DFT results

Compound	Space group	Case	Theory	Result
Yb₂Ta₆C₇	P-3m1	-	r2SCAN	magnetization M 0.00 μB per atom
Ti₂HgN	P-3m1	-	r2SCAN	density ρ 8.96 g/cc; E_compound − E_competing phases 56 meV atom⁻¹; cohesive energy 4.74 eV atom⁻¹; Fermi-level density of states 0.50 per eV per atom
KBTeO5	Pna21	-	r2SCAN	bulk modulus K 126 GPa
(110) Cu₃NbO₄ surface	I-42m	-	r2SCAN	valence band maximum below the vacuum level 5.55 eV
(20-3) Cu₃Al₁₀Se₁₇ surface	C2	-	r2SCAN	surface energy 0.48 J/m^2
LaAg₃Sb₂S₆	R3	-	HSE06	calculated bandgap 2.02 eV
BeCN₂	I-4m2	neutral V_{Be}, Be-rich	r2SCAN	formation energy E_f 5.99 eV
Ba₃Mo₂O₈	C2	-	r²SCAN+U	bulk modulus K 58 GPa
TlInTe	P-3m1	-	r²SCAN+rVV10	E_form -0.28 eV atom⁻¹
HgZn₂Si₃As₆	C2	-	r2SCAN	bulk modulus K 74 GPa
(150) LuNi surface	Cmcm	no spin	r2SCAN	surface energy 1.42 J/m^2
NaSr₂La₅Zn₁₆Al₈	P4/mmm	-	r²SCAN+rVV10	bulk modulus K 48 GPa
BiOSe	I4/mmm	-	r2SCAN	E_form -0.83 eV atom⁻¹
Mg₃SiTe	P6₃mc	-	an optimally tuned hybrid (PBE-based, with a spin-orbit correction)	calculated difference between the minimum direct gap and the fundamental gap with the optimally tuned hybrid functional 0.81 eV
NiCu₂Au₅	Pbam	-	r2SCAN	rigidity modulus 38 GPa; elastic modulus 105 GPa
BiS₃Cl₃	P-3	-	r2SCAN	E_form -0.62 eV atom⁻¹